Calculated properties

| formula | case | functional | remark | isotropic HFCC of ⁶⁷Zn [MHz] | smallest-magnitude principal value of the ⁶⁷Zn hyperfine tensor [MHz] | ⁶⁷Zn hyperfine tensor eigenvalue of second-largest magnitude [MHz] | ⁶⁷Zn HFC tensor principal value of greatest magnitude [MHz] |
|---|---|---|---|---|---|---|---|
| amorphous In-Ga-Zn oxide (In:Ga:Zn = 1:2:1) | Zn atom (neighbours O at 2.05, 2.05, 2.06 and 2.37 Å; H at 1.68 Å; nearest metal Ga at 2.92 Å; 1.68 Å from the defect) at an O vacancy holding one H (charge 0; as H on metal; the missing O was bonded to 1 In, 1 Ga and 1 Zn; nearest metals Ga at 1.8 Å, Zn at 2.2 Å, In at 2.5 Å, Zn at 3.2 Å and Ga at 3.2 Å) | HSE06 on r2SCAN geometries | not checked against measurements; a learned potential made the glass; the isotropic part lacks core polarization; this form is never the stable one in HSE06 | 42.2 | 40.7 | 40.8 | 45.2 |
| amorphous Ga-Zn oxide (Ga:Zn = 1:1) | Zn atom (neighbours O at 1.90, 2.05 and 2.09 Å; nearest metal Zn at 2.65 Å; 1.9 Å from the defect) at an O vacancy holding one H (charge 0; as H on metal; the missing O was bonded to 1 Ga and 3 Zn; nearest metals Zn at 1.8 Å, Ga at 1.9 Å, Zn at 1.9 Å, Zn at 2.0 Å and Zn at 3.7 Å) | HSE06 on r2SCAN geometries | not checked against measurements; a learned potential made the glass; it may ionize in a larger cell; the isotropic part lacks core polarization; this form is never the stable one in HSE06 | 387 | 374 | 377 | 409 |
| a-GaZnO (Ga:Zn = 1:5) | Zn atom (neighbours O at 1.95, 1.96 and 1.98 Å; nearest metal Zn at 2.70 Å; 2.43 Å from the defect) at an O vacancy holding one H (charge 0; as H on metal; the missing O was bonded to 4 Zn; nearest metals Zn at 1.8 Å, Zn at 1.9 Å, Zn at 2.1 Å, Zn at 2.4 Å and Zn at 3.6 Å) | HSE06 on r2SCAN geometries | not checked against measurements; a learned potential made the glass; the isotropic part lacks core polarization; this form is never the stable one in HSE06 | 142 | 132 | 136 | 160 |
| a-In–Ga–Zn–O with cation ratio In:Ga:Zn = 1:4:1 | Zn atom (neighbours O at 1.95, 1.97, 2.03 and 2.07 Å; nearest metal Zn at 2.93 Å; 5.41 Å from the defect) at an O vacancy holding one H (charge 0; as H on metal; the missing O was bonded to 1 In and 2 Ga; nearest metals Ga at 1.7 Å, In at 2.2 Å, Ga at 2.9 Å, Ga at 3.2 Å and Ga at 3.6 Å) | r²SCAN | not checked against measurements; a learned potential made the glass; it may ionize in a larger cell; the isotropic part lacks core polarization; this form is never the stable one in HSE06 | 28.2 | 25.7 | 27.0 | 32.0 |
| amorphous InGaZnO4 | Zn atom (neighbours O at 1.91, 1.93 and 2.01 Å; nearest metal Zn at 2.90 Å; 2.15 Å from the defect) at an O vacancy with one H 3.5 Å away (charge 0; as H on metal; the missing O was bonded to 1 In, 1 Ga and 2 Zn; the metals nearest to the vacant site are Zn at 1.6 Å, Ga at 2.1 Å, Zn at 2.2 Å, Zn at 2.2 Å and Zn at 3.6 Å) | HSE06 on r2SCAN geometries | not checked against measurements; a learned potential made the glass; the isotropic part lacks core polarization; this form is never the stable one in HSE06 | 17.2 | 14.3 | 15.3 | 22.0 |
| amorphous In-Ga-Zn oxide (In:Ga:Zn = 2:1:3) | Zn atom (neighbours O at 1.98, 1.98 and 2.00 Å; H at 1.62 Å; nearest metal Zn at 2.71 Å; 1.62 Å from the defect) at an O vacancy with one H 2.9 Å away (charge 0; as H on metal; the missing O was bonded to 3 In; the metals nearest to the vacant site are In at 2.1 Å, In at 2.5 Å, In at 2.6 Å, Ga at 2.7 Å and Ga at 3.1 Å) | HSE06 on r2SCAN geometries | not checked against measurements; a learned potential made the glass; the structure isn't a minimum in HSE06; it may ionize in a larger cell; the isotropic part lacks core polarization; this form is never the stable one in HSE06 | 10.1 | 9.3 | 9.4 | 11.7 |
| a-In–Ga–Zn–O with cation ratio In:Ga:Zn = 1:3:2 | Zn atom (neighbours O at 1.97, 2.00 and 2.01 Å; nearest metal Ga at 2.65 Å; 1.93 Å from the defect) at an O vacancy with one H 4.2 Å away (charge 0; as H on metal; the missing O was bonded to 2 In and 1 Ga; the metals nearest to the vacant site are Ga at 1.9 Å, Zn at 1.9 Å, Zn at 2.3 Å, In at 3.1 Å and Ga at 3.8 Å) | r²SCAN | not checked against measurements; a learned potential made the glass; the isotropic part lacks core polarization; this form is never the stable one in HSE06 | 233 | 224 | 226 | 249 |
| a-In–Ga–Zn–O with cation ratio In:Ga:Zn = 1:1:2 | Zn atom (neighbours O at 1.90, 1.92 and 2.05 Å; nearest metal Zn at 2.88 Å; 2.09 Å from the defect) at an O vacancy with one H 4.0 Å away (charge 0; as H on metal; the missing O was bonded to 2 In and 2 Zn; the metals nearest to the vacant site are Ga at 1.8 Å, In at 2.0 Å, Zn at 2.1 Å, Zn at 2.8 Å and Zn at 3.3 Å) | HSE06 on r2SCAN geometries | not checked against measurements; a learned potential made the glass; the isotropic part lacks core polarization; this form is never the stable one in HSE06 | 31.8 | 24.3 | 28.4 | 42.6 |
| a-GaZnO (Ga:Zn = 2:1) | Zn atom (neighbours O at 1.93, 1.96, 2.00 and 2.02 Å; nearest metal Ga at 3.18 Å; 4.7 Å from the defect) at an O vacancy holding one H (charge 0; as H on metal; the missing O was bonded to 2 Ga and 1 Zn; nearest metals Zn at 1.7 Å, Ga at 2.1 Å, Ga at 2.5 Å, Ga at 3.0 Å and Ga at 3.2 Å) | LAK on r2SCAN geometries | not checked against measurements; a learned potential made the glass; it may ionize in a larger cell; the isotropic part lacks core polarization; this form is never the stable one in HSE06 | 11.6 | 11.1 | 11.2 | 12.4 |
| a-InZnO (In:Zn = 1:5) | Zn atom (neighbours O at 1.88, 1.93 and 2.02 Å; nearest metal In at 2.79 Å; 2.87 Å from the defect) at an O vacancy holding one H (charge 0; as H on metal; the missing O was bonded to 2 In and 1 Zn; nearest metals Zn at 2.0 Å, In at 2.1 Å, In at 2.6 Å, Zn at 2.8 Å and Zn at 3.0 Å) | LAK on r2SCAN geometries | not checked against measurements; a learned potential made the glass; it may ionize in a larger cell; the isotropic part lacks core polarization; this form is never the stable one in HSE06 | 214 | 200 | 204 | 237 |
| a-In–Ga–Zn–O with cation ratio In:Ga:Zn = 1:3:6 | Zn atom (neighbours O at 1.95, 1.96 and 2.20 Å; H at 1.56 Å; nearest metal Zn at 2.73 Å; 1.56 Å from the defect) at an O vacancy holding one H (charge 0; as H on metal; the missing O was bonded to 1 Ga and 3 Zn; nearest metals Zn at 1.5 Å, Zn at 1.9 Å, Zn at 2.3 Å, Ga at 2.5 Å and In at 3.6 Å) | HSE06 on r2SCAN geometries | not checked against measurements; a learned potential made the glass; it may ionize in a larger cell; the isotropic part lacks core polarization; this form is never the stable one in HSE06 | 72.6 | 70.3 | 70.4 | 77.0 |